DFT results

α-quartz SiO2(0001) with 9.7 geminal silanols per nm², recoil ejection of Si(OH)2 from the surface, kick along the outward normal to the group Si(OH)2 as a whole, which has 2 Si-O bonds to the surface and whose Si lies 1.00 Å below the highest atom, 1.44 nm² cell at 0 K by r²SCAN -> mean length of its Si-O bonds to the surface (before the kick) 1.62 Å, mean Si-O bond length within the group (before the kick) 1.63 Å, mean O-H bond length within the group (before the kick) 0.980 Å, Q<sub>Bader</sub>(group) before recoil 1.63 e, q<sub>Bader</sub> of the kicked Si (before the kick) 3.22 e, mean Bader charge on the bonded O neighbors before the kick -1.62 e